Simulation summary

Within DFT-HSE06, tantalum substituting for titanium (TaTi) in Ti₃Ni₂Au₃ [P6̄2m] (substituted fraction x = 1/9) (remark: doubtful: the average over energy may be far from the value at the Fermi level itself, and can even change the other way) is found to have a DOS near E_F (about ±0.4 eV) of 0.459 states/eV per atom.